Relaxed structures from a DFT study of these cases:
- MoOCl4 adsorbed on α-cristobalite SiO2(101) with 4.9 NH2 per nm²
- the reaction N-H* + MoOCl4 → N-MoOCl3* + HCl on α-cristobalite SiO2(101) with 4.9 NH2 per nm²
- the reaction N-H* + MoOCl4 → N-MoCl4(OH)* on α-cristobalite SiO2(101) with 4.9 NH2 per nm²

They can include metastable forms and reference structures, such as a clean host or a free molecule. Learned potentials proposed many of the starting structures, and made any amorphous part.

A slab (Cl4H24MoN8O57Si32), relaxed in r2SCAN+rVV10 with the first 40 atoms held:
126
Lattice="12.8567 0 0 -2.0524 12.6918 0 0 0 27.5" pbc="T T F"
H 7.08 2.814 6
H 3.353 5.987 6
H -0.375 9.16 6
H 8.755 12.333 6
H 1.73 0.184 6.474
H 10.859 3.357 6.474
H 7.132 6.53 6.474
H 3.405 9.703 6.474
O 5.86 1.102 7.332
O 2.133 4.275 7.332
O 11.262 7.448 7.332
O 7.535 10.621 7.332
Si 6.589 2.542 7.355
Si 2.862 5.715 7.355
Si -0.866 8.888 7.355
Si 8.264 12.061 7.355
Si 2.254 0.294 7.843
O 9.266 0.518 7.774
Si 11.383 3.467 7.843
O 5.539 3.691 7.774
Si 7.656 6.64 7.843
O 1.812 6.864 7.774
Si 3.929 9.813 7.843
O 10.942 10.037 7.774
O 0 2.816 7.898
O 9.129 5.989 7.898
O 5.402 9.162 7.898
O 1.675 12.335 7.898
Si 5.232 0.017 8.345
O 2.383 1.84 8.29
Si 1.505 3.19 8.345
O 11.512 5.013 8.29
Si 10.634 6.363 8.345
O 7.785 8.186 8.29
Si 6.907 9.536 8.345
O 4.058 11.358 8.29
O 7.806 2.577 8.414
O 4.078 5.75 8.414
O 0.351 8.923 8.414
O 9.48 12.096 8.414
Si 9.105 1.722 8.846
Si 5.374 4.891 8.849
Si 10.779 11.24 8.848
O 10.408 2.675 8.866
O 6.681 5.842 8.865
Si 1.651 8.065 8.853
O 2.954 9.02 8.866
O -0.773 12.193 8.864
O 5.268 0.651 9.825
O 1.546 3.812 9.832
O 10.635 6.981 9.841
O 6.955 10.172 9.827
O 8.9 1.147 10.338
O 5.147 4.309 10.337
O 10.58 10.668 10.343
O 1.467 7.493 10.355
Si 4.644 0.418 11.289
O 0.146 2.179 11.341
Si 0.946 3.584 11.309
Si 10.067 6.721 11.328
O 5.644 8.423 11.262
Si 6.341 9.88 11.286
O 1.806 11.697 11.308
O 9.303 5.295 11.356
O 3.641 1.625 11.641
O -0.061 4.8 11.646
O 5.263 11.032 11.64
O 9.041 7.898 11.749
Si 9.47 1.277 11.844
Si 5.742 4.461 11.833
O 7.21 3.798 11.906
Si 2.017 7.676 11.867
Si -1.72 10.85 11.85
O 10.945 0.643 11.955
O 3.495 7.047 12.028
O -0.253 10.193 11.992
O 9.565 2.817 12.335
O 5.882 6.015 12.258
O 2.118 9.231 12.292
O -1.59 12.401 12.286
O 5.852 0.421 12.372
Si 12.452 1.075 12.391
O 2.134 3.597 12.406
Si 8.71 4.191 12.385
O 11.272 6.761 12.403
Si 5.036 7.396 12.364
O 7.512 9.946 12.403
Si 1.268 10.606 12.381
Si 5.089 12.216 12.733
O 8.464 0.438 12.793
Si 3.447 2.738 12.814
Si -0.267 5.911 12.812
Si 8.829 9.097 12.819
O 10.116 10.08 12.838
O 4.758 3.692 12.861
O 1.029 6.885 12.876
N 5.174 8.136 13.902
N 1.526 11.27 13.93
N -0.23 1.718 13.958
N 8.839 4.825 13.97
H -0.42 2.707 14.088
H 8.346 5.695 14.135
H 1.295 12.249 14.084
N 3.218 2.001 14.325
N -0.517 5.18 14.327
H 6.109 8.126 14.3
H 5.059 10.492 14.261
H 3.726 11.408 14.347
N 4.753 11.47 14.286
N 8.507 8.427 14.364
H 11.382 5.102 14.642
H 4.51 7.859 14.611
H 12.259 1.19 14.737
H 2.269 1.915 14.665
H 8.63 4.181 14.722
H 1.276 10.727 14.745
H 9.25 7.862 14.756
H 3.891 2.108 15.066
H 0.122 5.343 15.087
H 8.22 9.1 15.066
Cl 7.26 1.668 15.42
Cl 7.565 12.027 15.484
Mo 5.474 12.301 16.448
Cl 5.476 10.023 16.934
Cl 3.193 12.296 16.88
O 8.056 0.171 17.922

A slab (Cl4H24MoN8O57Si32), relaxed in r2SCAN+rVV10 with the first 40 atoms held:
126
Lattice="12.8567 0 0 -2.0524 12.6918 0 0 0 27.5" pbc="T T F"
H 7.08 2.814 6
H 3.353 5.987 6
H -0.375 9.16 6
H 8.755 12.333 6
H 1.73 0.184 6.474
H 10.859 3.357 6.474
H 7.132 6.53 6.474
H 3.405 9.703 6.474
O 5.86 1.102 7.332
O 2.133 4.275 7.332
O 11.262 7.448 7.332
O 7.535 10.621 7.332
Si 6.589 2.542 7.355
Si 2.862 5.715 7.355
Si -0.866 8.888 7.355
Si 8.264 12.061 7.355
Si 2.254 0.294 7.843
O 9.266 0.518 7.774
Si 11.383 3.467 7.843
O 5.539 3.691 7.774
Si 7.656 6.64 7.843
O 1.812 6.864 7.774
Si 3.929 9.813 7.843
O 10.942 10.037 7.774
O 0 2.816 7.898
O 9.129 5.989 7.898
O 5.402 9.162 7.898
O 1.675 12.335 7.898
Si 5.232 0.017 8.345
O 2.383 1.84 8.29
Si 1.505 3.19 8.345
O 11.512 5.013 8.29
Si 10.634 6.363 8.345
O 7.785 8.186 8.29
Si 6.907 9.536 8.345
O 4.058 11.358 8.29
O 7.806 2.577 8.414
O 4.078 5.75 8.414
O 0.351 8.923 8.414
O 9.48 12.096 8.414
Si 9.102 1.719 8.848
Si 1.649 8.067 8.847
O 10.408 2.672 8.867
Si 5.377 4.893 8.853
O 6.683 5.845 8.865
O 2.953 9.019 8.865
Si 10.778 11.237 8.852
O -0.775 12.193 8.866
O 5.265 0.652 9.825
O 1.527 3.815 9.836
O 10.683 6.981 9.833
O 6.942 10.175 9.823
O 8.878 1.151 10.343
O 1.439 7.495 10.34
O 10.575 10.661 10.347
O 5.188 4.332 10.356
Si 4.67 0.42 11.302
O 0.165 2.136 11.323
Si 0.939 3.556 11.313
O 9.31 5.304 11.316
Si 10.058 6.745 11.295
O 5.536 8.515 11.292
Si 6.329 9.925 11.291
O 1.823 11.702 11.33
O 9.02 7.932 11.617
O 5.305 11.119 11.648
O 3.66 1.628 11.654
O -0.087 4.742 11.706
Si 9.47 1.285 11.84
Si 2.004 7.674 11.845
O 10.944 0.645 11.911
Si 5.723 4.526 11.872
Si -1.716 10.802 11.857
O 7.202 3.891 12.029
O 3.468 7.012 11.972
O -0.238 10.17 11.972
O 9.587 2.843 12.288
O 5.842 6.077 12.299
O 2.134 9.226 12.279
O -1.603 12.353 12.311
O 5.875 0.436 12.378
Si 12.454 1.033 12.366
O 2.122 3.582 12.411
Si 8.738 4.212 12.367
O 11.236 6.776 12.408
Si 4.981 7.449 12.379
O 7.526 9.927 12.377
Si 1.278 10.598 12.383
Si 3.45 2.743 12.817
Si -0.301 5.919 12.798
O 0.983 6.905 12.838
Si 8.827 9.052 12.786
Si 5.119 12.25 12.801
O 8.498 0.49 12.854
O 4.728 3.736 12.868
O 10.144 9.999 12.852
N -0.249 1.672 13.945
N 5.182 8.145 13.917
N 1.487 11.248 13.944
N 8.971 4.843 13.99
H 8.713 5.835 14.038
H 5.009 9.14 14.037
H 12.085 2.524 14.118
H 1.3 12.238 14.083
H 9.983 4.829 14.164
N 3.229 2.013 14.338
N -0.631 5.194 14.315
N 8.578 8.281 14.282
N 4.872 11.526 14.322
H 7.612 8.176 14.571
H 3.9 11.44 14.599
H 12.406 1.028 14.699
H 2.273 1.937 14.661
H 0.088 4.585 14.686
H 4.879 7.634 14.733
H 1.168 10.717 14.74
Cl 6.959 2.45 14.963
H 3.865 2.235 15.088
H 11.904 5.801 15.059
H 9.179 8.467 15.068
H 5.446 11.824 15.095
Cl 6.493 5.555 15.718
Cl 10.026 2.652 15.951
Mo 8.152 4.003 16.153
Cl 9.563 5.756 16.815
O 7.69 3.573 17.691

A slab (Cl4H24MoN8O57Si32), relaxed in r2SCAN+rVV10 with the first 40 atoms held:
126
Lattice="12.8567 0 0 -2.0524 12.6918 0 0 0 27.5" pbc="T T F"
H 7.08 2.814 6
H 3.353 5.987 6
H -0.375 9.16 6
H 8.755 12.333 6
H 1.73 0.184 6.474
H 10.859 3.357 6.474
H 7.132 6.53 6.474
H 3.405 9.703 6.474
O 5.86 1.102 7.332
O 2.133 4.275 7.332
O 11.262 7.448 7.332
O 7.535 10.621 7.332
Si 6.589 2.542 7.355
Si 2.862 5.715 7.355
Si -0.866 8.888 7.355
Si 8.264 12.061 7.355
Si 2.254 0.294 7.843
O 9.266 0.518 7.774
Si 11.383 3.467 7.843
O 5.539 3.691 7.774
Si 7.656 6.64 7.843
O 1.812 6.864 7.774
Si 3.929 9.813 7.843
O 10.942 10.037 7.774
O 0 2.816 7.898
O 9.129 5.989 7.898
O 5.402 9.162 7.898
O 1.675 12.335 7.898
Si 5.232 0.017 8.345
O 2.383 1.84 8.29
Si 1.505 3.19 8.345
O 11.512 5.013 8.29
Si 10.634 6.363 8.345
O 7.785 8.186 8.29
Si 6.907 9.536 8.345
O 4.058 11.358 8.29
O 7.806 2.577 8.414
O 4.078 5.75 8.414
O 0.351 8.923 8.414
O 9.48 12.096 8.414
Si 9.104 1.719 8.852
O 10.408 2.673 8.866
Si 5.376 4.893 8.852
O 6.681 5.845 8.866
Si 1.648 8.065 8.854
O 2.953 9.018 8.866
Si 10.778 11.239 8.851
O -0.774 12.192 8.866
O 5.269 0.65 9.825
O 1.539 3.826 9.824
O 10.664 7.006 9.819
O 6.941 10.175 9.823
O 8.902 1.156 10.354
O 5.169 4.335 10.355
O 1.444 7.502 10.358
O 10.574 10.676 10.352
Si 4.66 0.422 11.296
O 0.15 2.185 11.333
Si 0.933 3.601 11.297
O 9.295 5.357 11.337
Si 10.062 6.781 11.293
O 5.555 8.52 11.311
Si 6.331 9.94 11.293
O 1.827 11.697 11.332
O 3.639 1.628 11.625
O -0.089 4.805 11.631
O 9.035 7.979 11.63
O 5.307 11.14 11.638
Si 9.46 1.328 11.864
Si 5.733 4.502 11.863
Si 2.005 7.673 11.868
Si -1.722 10.85 11.859
O 10.934 0.688 11.997
O 7.21 3.865 11.98
O 3.48 7.035 11.992
O -0.25 10.205 11.988
O 9.567 2.881 12.304
O 5.836 6.052 12.317
O 2.111 9.225 12.309
O -1.611 12.403 12.299
O 5.855 0.445 12.383
Si 12.456 1.092 12.393
O 2.13 3.619 12.382
Si 8.729 4.265 12.39
O 11.27 6.821 12.363
Si 5.003 7.44 12.387
O 7.525 9.964 12.383
Si 1.271 10.608 12.393
Si 3.437 2.747 12.787
Si -0.297 5.932 12.784
Si 8.836 9.101 12.789
Si 5.108 12.266 12.794
O 8.465 0.536 12.87
O 4.747 3.698 12.869
O 1.014 6.88 12.882
O 10.138 10.064 12.867
N 5.241 8.126 13.929
N -0.177 1.751 13.955
N 8.941 4.92 13.953
N 1.488 11.266 13.953
H -0.339 2.747 14.083
H 8.762 5.914 14.077
H 5.057 9.119 14.055
H 1.294 12.257 14.078
N 3.177 2 14.296
N -0.593 5.162 14.279
N 8.602 8.351 14.303
N 4.857 11.519 14.306
H 11.275 5.008 14.468
H 2.208 1.901 14.575
H 7.633 8.26 14.587
H 3.883 11.414 14.569
H 12.32 1.237 14.746
H 8.57 4.405 14.738
H 1.134 10.743 14.741
O 3.147 5.447 14.796
H 4.961 7.615 14.753
H 3.777 2.217 15.076
H -0.121 5.493 15.107
H 9.192 8.625 15.072
H 5.421 11.805 15.091
Mo 2.988 5.416 16.435
Cl 1.286 6.934 16.748
Cl 1.469 3.788 16.954
Cl 4.63 3.927 17.05
Cl 4.38 7.052 17.248

A slab (Cl4H24MoN8O57Si32), relaxed in r2SCAN+rVV10 with the first 40 atoms held:
126
Lattice="12.8567 0 0 -2.0524 12.6918 0 0 0 27.5" pbc="T T F"
H 7.08 2.814 6
H 3.353 5.987 6
H -0.375 9.16 6
H 8.755 12.333 6
H 1.73 0.184 6.474
H 10.859 3.357 6.474
H 7.132 6.53 6.474
H 3.405 9.703 6.474
O 5.86 1.102 7.332
O 2.133 4.275 7.332
O 11.262 7.448 7.332
O 7.535 10.621 7.332
Si 6.589 2.542 7.355
Si 2.862 5.715 7.355
Si -0.866 8.888 7.355
Si 8.264 12.061 7.355
Si 2.254 0.294 7.843
O 9.266 0.518 7.774
Si 11.383 3.467 7.843
O 5.539 3.691 7.774
Si 7.656 6.64 7.843
O 1.812 6.864 7.774
Si 3.929 9.813 7.843
O 10.942 10.037 7.774
O 0 2.816 7.898
O 9.129 5.989 7.898
O 5.402 9.162 7.898
O 1.675 12.335 7.898
Si 5.232 0.017 8.345
O 2.383 1.84 8.29
Si 1.505 3.19 8.345
O 11.512 5.013 8.29
Si 10.634 6.363 8.345
O 7.785 8.186 8.29
Si 6.907 9.536 8.345
O 4.058 11.358 8.29
O 7.806 2.577 8.414
O 4.078 5.75 8.414
O 0.351 8.923 8.414
O 9.48 12.096 8.414
Si 1.645 8.067 8.848
Si 10.779 11.239 8.848
Si 9.103 1.717 8.851
O 10.407 2.672 8.866
Si 5.378 4.893 8.853
O 6.68 5.848 8.865
O 2.957 9.013 8.867
O -0.774 12.192 8.865
O 5.265 0.648 9.826
O 1.538 3.825 9.825
O 10.664 6.995 9.828
O 6.964 10.149 9.841
O 8.895 1.125 10.338
O 1.402 7.515 10.345
O 10.572 10.664 10.34
O 5.19 4.339 10.361
Si 4.662 0.392 11.297
O 0.164 2.159 11.32
Si 0.943 3.578 11.301
O 9.317 5.296 11.309
Si 10.072 6.726 11.3
O 5.554 8.452 11.252
Si 6.335 9.878 11.296
O 1.821 11.67 11.302
O 3.642 1.588 11.658
O -0.08 4.774 11.659
O 9.026 7.902 11.671
O 5.316 11.068 11.664
Si 9.469 1.268 11.844
Si -1.719 10.832 11.845
O 10.951 0.639 11.948
Si 5.749 4.482 11.874
O 3.43 7.013 11.928
Si 1.958 7.677 11.85
O 7.228 3.866 12.009
O -0.253 10.171 11.97
O 9.571 2.818 12.287
O 5.823 6.046 12.326
Si 4.94 7.391 12.306
O 2.117 9.22 12.315
O -1.593 12.38 12.29
O 5.864 0.391 12.375
Si 12.461 1.065 12.375
O 2.148 3.596 12.377
Si 8.768 4.217 12.386
O 11.255 6.752 12.394
O 7.477 9.817 12.448
Si 1.26 10.602 12.385
O 8.488 0.458 12.844
Si 3.447 2.724 12.804
Si -0.291 5.895 12.817
Si 8.86 9.04 12.818
O 10.117 10.056 12.835
Si 5.109 12.216 12.808
O 4.763 3.669 12.86
O 0.988 6.889 12.869
N -0.2 1.724 13.934
N 9.048 4.857 13.942
N 4.961 8.149 13.899
H 4.359 8.978 13.866
N 1.458 11.292 13.926
H 1.269 12.283 14.05
H -0.373 2.717 14.066
H 8.921 5.853 14.087
H 5.881 8.549 14.079
N 3.197 2.006 14.328
N -0.502 5.162 14.336
N 4.813 11.539 14.326
N 8.784 8.35 14.37
H 2.227 1.925 14.612
H 11.391 5.03 14.623
H 12.315 1.203 14.728
H 8.687 4.349 14.737
H 1.172 10.77 14.741
H 3.86 11.475 14.657
H 7.943 7.973 14.779
Cl 3.218 5.642 14.94
H 5.502 11.425 15.048
H 3.784 2.286 15.098
H 0.082 5.456 15.104
H 9.399 8.703 15.086
Cl 6.357 5.994 15.674
Cl 2.652 8.678 15.934
Mo 4.416 7.187 16.117
Cl 5.786 8.987 16.731
O 4.118 6.637 17.656

A slab (Cl4H24MoN8O57Si32), relaxed in r2SCAN+rVV10 with the first 40 atoms held:
126
Lattice="12.8567 0 0 -2.0524 12.6918 0 0 0 27.5" pbc="T T F"
H 7.08 2.814 6
H 3.353 5.987 6
H -0.375 9.16 6
H 8.755 12.333 6
H 1.73 0.184 6.474
H 10.859 3.357 6.474
H 7.132 6.53 6.474
H 3.405 9.703 6.474
O 5.86 1.102 7.332
O 2.133 4.275 7.332
O 11.262 7.448 7.332
O 7.535 10.621 7.332
Si 6.589 2.542 7.355
Si 2.862 5.715 7.355
Si -0.866 8.888 7.355
Si 8.264 12.061 7.355
Si 2.254 0.294 7.843
O 9.266 0.518 7.774
Si 11.383 3.467 7.843
O 5.539 3.691 7.774
Si 7.656 6.64 7.843
O 1.812 6.864 7.774
Si 3.929 9.813 7.843
O 10.942 10.037 7.774
O 0 2.816 7.898
O 9.129 5.989 7.898
O 5.402 9.162 7.898
O 1.675 12.335 7.898
Si 5.232 0.017 8.345
O 2.383 1.84 8.29
Si 1.505 3.19 8.345
O 11.512 5.013 8.29
Si 10.634 6.363 8.345
O 7.785 8.186 8.29
Si 6.907 9.536 8.345
O 4.058 11.358 8.29
O 7.806 2.577 8.414
O 4.078 5.75 8.414
O 0.351 8.923 8.414
O 9.48 12.096 8.414
Si 9.101 1.719 8.851
O 10.409 2.671 8.866
Si 5.376 4.891 8.851
O 6.681 5.846 8.866
Si 1.651 8.066 8.851
O 2.953 9.021 8.864
Si 10.777 11.238 8.85
O -0.775 12.193 8.866
O 5.263 0.663 9.821
O 1.542 3.814 9.831
O 10.666 6.994 9.828
O 6.941 10.171 9.825
O 5.177 4.317 10.349
O 10.569 10.669 10.347
O 8.879 1.16 10.35
O 1.468 7.499 10.353
Si 4.657 0.436 11.294
O 0.13 2.197 11.349
Si 0.936 3.599 11.304
O 9.288 5.348 11.341
Si 10.048 6.775 11.297
O 5.543 8.534 11.329
Si 6.332 9.947 11.297
O 1.808 11.72 11.311
O 3.641 1.642 11.645
O -0.064 4.825 11.633
O 9.026 7.975 11.63
O 5.314 11.153 11.63
O 10.923 0.668 11.945
Si 9.45 1.32 11.854
Si 5.741 4.496 11.855
Si 2.022 7.698 11.863
Si -1.721 10.838 11.853
O 7.212 3.846 11.992
O 3.487 7.049 12.035
O -0.248 10.196 11.972
O 9.579 2.871 12.306
O 5.859 6.052 12.274
O 2.126 9.256 12.276
O -1.607 12.397 12.283
O 5.852 0.446 12.38
Si 12.436 1.068 12.371
O 2.121 3.62 12.401
Si 8.732 4.252 12.396
O 11.244 6.813 12.388
Si 5.025 7.434 12.4
O 7.529 9.97 12.383
Si 1.267 10.626 12.377
Si 3.44 2.763 12.805
Si -0.295 5.962 12.768
Si 8.834 9.098 12.793
Si 5.104 12.267 12.795
O 8.462 0.538 12.872
O 4.742 3.725 12.871
O 1 6.925 12.859
O 10.142 10.057 12.864
N 1.466 11.306 13.927
N -0.247 1.69 13.959
N 8.948 4.91 13.96
N 5.321 8.065 13.954
H 1.283 12.299 14.044
H 12.176 2.593 14.111
H 8.764 5.904 14.077
H 5.087 9.038 14.131
N 3.188 2.031 14.323
N -0.617 5.263 14.293
N 8.603 8.344 14.304
N 4.851 11.515 14.302
H 2.221 1.951 14.613
H 11.274 5.114 14.562
H 7.63 8.236 14.572
H 3.879 11.392 14.564
H 12.353 1.069 14.715
H 8.557 4.401 14.741
H 1.142 10.793 14.733
H 0.062 4.746 14.827
H 5.096 7.499 14.761
H 3.789 2.273 15.095
H 9.172 8.635 15.084
H 5.418 11.776 15.092
O 2.603 8.77 15.216
Cl 2.434 5.605 15.601
Cl -0.049 7.531 16.136
Mo 2.188 7.735 16.433
Cl 4.244 7.388 17.453
Cl 1.738 9.066 18.262

A slab (H24N8O56Si32), relaxed in r2SCAN+rVV10 with the first 40 atoms held:
120
Lattice="12.8567 0 0 -2.0524 12.6918 0 0 0 27.5" pbc="T T F"
H 7.08 2.814 6
H 3.353 5.987 6
H -0.375 9.16 6
H 8.755 12.333 6
H 1.73 0.184 6.474
H 10.859 3.357 6.474
H 7.132 6.53 6.474
H 3.405 9.703 6.474
O 5.86 1.102 7.332
O 2.133 4.275 7.332
O 11.262 7.448 7.332
O 7.535 10.621 7.332
Si 6.589 2.542 7.355
Si 2.862 5.715 7.355
Si -0.866 8.888 7.355
Si 8.264 12.061 7.355
Si 2.254 0.294 7.843
O 9.266 0.518 7.774
Si 11.383 3.467 7.843
O 5.539 3.691 7.774
Si 7.656 6.64 7.843
O 1.812 6.864 7.774
Si 3.929 9.813 7.843
O 10.942 10.037 7.774
O 0 2.816 7.898
O 9.129 5.989 7.898
O 5.402 9.162 7.898
O 1.675 12.335 7.898
Si 5.232 0.017 8.345
O 2.383 1.84 8.29
Si 1.505 3.19 8.345
O 11.512 5.013 8.29
Si 10.634 6.363 8.345
O 7.785 8.186 8.29
Si 6.907 9.536 8.345
O 4.058 11.358 8.29
O 7.806 2.577 8.414
O 4.078 5.75 8.414
O 0.351 8.923 8.414
O 9.48 12.096 8.414
Si 1.651 8.067 8.846
Si 9.102 1.719 8.85
O 10.41 2.669 8.866
Si 5.375 4.892 8.852
O 6.68 5.845 8.865
O 2.954 9.021 8.865
Si 10.778 11.239 8.851
O -0.774 12.192 8.866
O 5.274 0.655 9.823
O 1.542 3.812 9.834
O 10.67 6.988 9.836
O 6.938 10.17 9.824
O 8.882 1.147 10.344
O 1.454 7.492 10.34
O 5.162 4.327 10.35
O 10.577 10.67 10.351
Si 4.682 0.407 11.297
O 0.187 2.124 11.323
Si 0.958 3.546 11.309
O 9.31 5.281 11.275
Si 10.058 6.713 11.305
O 5.573 8.501 11.326
Si 6.349 9.922 11.3
O 1.852 11.681 11.318
O 3.653 1.598 11.654
O -0.069 4.728 11.695
O 9.025 7.896 11.682
O 5.321 11.112 11.66
Si 9.476 1.298 11.84
Si 2.022 7.663 11.843
O 10.947 0.639 11.913
O 7.221 3.845 11.937
Si 5.747 4.483 11.852
Si -1.704 10.808 11.856
O 3.491 7.009 11.977
O -0.224 10.177 11.958
O 9.614 2.849 12.282
O 5.857 6.032 12.308
O 2.145 9.213 12.289
O -1.601 12.355 12.331
O 5.881 0.43 12.378
Si 12.453 1.036 12.367
O 2.144 3.578 12.407
Si 8.738 4.213 12.368
O 11.249 6.737 12.411
Si 5.012 7.413 12.386
O 7.561 9.942 12.366
Si 1.293 10.588 12.373
Si 3.465 2.724 12.808
Si -0.281 5.898 12.791
O 1.003 6.889 12.831
Si 8.849 9.059 12.805
Si 5.132 12.253 12.802
O 8.498 0.509 12.863
O 4.763 3.687 12.866
O 10.173 9.995 12.857
N -0.263 1.704 13.939
N 5.225 8.074 13.946
N 1.495 11.246 13.935
N 8.83 4.789 13.964
H 12.176 2.621 14.065
H 8.523 5.74 14.138
H 5.039 9.065 14.076
H 1.3 12.236 14.064
N 3.219 1.997 14.33
N -0.528 5.164 14.326
N 8.593 8.381 14.346
N 4.881 11.528 14.325
H 9.728 4.65 14.409
H 2.257 1.917 14.634
H 7.619 8.247 14.595
H 3.907 11.423 14.586
H 12.307 1.107 14.704
H 0.298 4.715 14.704
H 4.878 7.55 14.736
H 1.146 10.72 14.723
H -0.914 5.768 15.039
H 3.842 2.209 15.092
H 9.126 8.731 15.126
H 5.437 11.842 15.105

A slab (H24N8O56Si32), relaxed in r2SCAN+rVV10 with the first 40 atoms held:
120
Lattice="12.8567 0 0 -2.0524 12.6918 0 0 0 27.5" pbc="T T F"
H 7.08 2.814 6
H 3.353 5.987 6
H -0.375 9.16 6
H 8.755 12.333 6
H 1.73 0.184 6.474
H 10.859 3.357 6.474
H 7.132 6.53 6.474
H 3.405 9.703 6.474
O 5.86 1.102 7.332
O 2.133 4.275 7.332
O 11.262 7.448 7.332
O 7.535 10.621 7.332
Si 6.589 2.542 7.355
Si 2.862 5.715 7.355
Si -0.866 8.888 7.355
Si 8.264 12.061 7.355
Si 2.254 0.294 7.843
O 9.266 0.518 7.774
Si 11.383 3.467 7.843
O 5.539 3.691 7.774
Si 7.656 6.64 7.843
O 1.812 6.864 7.774
Si 3.929 9.813 7.843
O 10.942 10.037 7.774
O 0 2.816 7.898
O 9.129 5.989 7.898
O 5.402 9.162 7.898
O 1.675 12.335 7.898
Si 5.232 0.017 8.345
O 2.383 1.84 8.29
Si 1.505 3.19 8.345
O 11.512 5.013 8.29
Si 10.634 6.363 8.345
O 7.785 8.186 8.29
Si 6.907 9.536 8.345
O 4.058 11.358 8.29
O 7.806 2.577 8.414
O 4.078 5.75 8.414
O 0.351 8.923 8.414
O 9.48 12.096 8.414
Si 5.375 4.895 8.845
Si 10.776 11.236 8.846
Si 9.106 1.72 8.854
O 10.409 2.674 8.866
O 6.681 5.846 8.865
Si 1.648 8.065 8.852
O 2.952 9.02 8.865
O -0.774 12.188 8.866
O 5.251 0.642 9.836
O 1.559 3.813 9.832
O 10.669 6.998 9.824
O 6.946 10.169 9.826
O 5.158 4.326 10.338
O 1.444 7.497 10.349
O 10.544 10.645 10.329
O 8.926 1.161 10.363
Si 4.666 0.383 11.313
O 0.214 2.132 11.314
Si 0.942 3.578 11.302
O 9.294 5.362 11.343
Si 10.075 6.78 11.304
O 5.55 8.529 11.326
Si 6.342 9.938 11.299
O 1.841 11.655 11.333
O -0.081 4.773 11.634
O 9.051 7.983 11.637
O 5.329 11.147 11.64
O 3.641 1.565 11.717
Si 5.737 4.508 11.835
Si -1.715 10.818 11.819
Si 9.467 1.345 11.878
O 7.206 3.854 11.94
Si 2.003 7.633 11.861
O -0.248 10.152 11.902
O 10.943 0.715 12.05
O 3.485 7.002 11.967
O -1.568 12.378 12.212
O 9.557 2.894 12.325
O 5.86 6.058 12.278
O 2.121 9.186 12.321
O 5.857 0.418 12.405
Si 12.488 1.059 12.38
O 2.126 3.611 12.415
Si 8.711 4.275 12.39
O 11.277 6.821 12.381
Si 4.998 7.427 12.377
O 7.532 9.958 12.393
Si 1.255 10.55 12.363
Si 3.441 2.752 12.798
O 4.735 3.727 12.838
Si -0.311 5.894 12.799
Si 8.848 9.101 12.798
Si 5.127 12.261 12.804
O 8.473 0.541 12.877
O 1.015 6.836 12.856
O 10.154 10.065 12.859
N 5.198 8.08 13.942
N 1.382 11.2 13.946
N -0.214 1.702 13.957
N 8.857 4.942 13.951
H 8.644 5.929 14.068
H 4.995 9.069 14.065
H 0.885 12.073 14.093
H 0.727 1.676 14.338
N 3.149 2.043 14.338
N -0.654 5.198 14.308
N 8.596 8.374 14.314
N 4.875 11.525 14.32
H -0.281 4.265 14.443
H 11.201 5.15 14.478
H 11.982 1.381 14.649
H 7.637 8.313 14.631
H 3.914 11.45 14.629
H 3.911 1.473 14.685
H 8.516 4.414 14.74
H 4.831 7.555 14.723
H 1.15 10.563 14.697
H 2.896 2.7 15.065
H 9.248 8.515 15.067
H 5.507 11.704 15.082
